Computed values

hcp Ru (10-11)[1-210] symmetrical tilt grain boundary containing S, 1.52 at/nm² of solute by r²SCAN (remark: this method missed its lab check) -> most negative segregation energy among the sites, from the most stable site in bulk Ru (negative = attractive) -1.06 eV